Computed values

Task: estimate the the RPA on a second structure type (on r²SCAN's orbitals) result for chalcopyrite zinc silicon phosphide.
Answer: E_rel (α-NaFeO2 type, RPA) 427 meV atom⁻¹ and absolute RPA energy difference from the α-NaFeO2-type structure 427 meV atom⁻¹

Task: estimate the the RPA on a second structure type (on r²SCAN's orbitals) result for In2SiTe (I-42d).
Answer: E_rel (α-NaFeO2 type, RPA) 166 meV atom⁻¹ and absolute RPA energy difference from the α-NaFeO2-type structure 166 meV atom⁻¹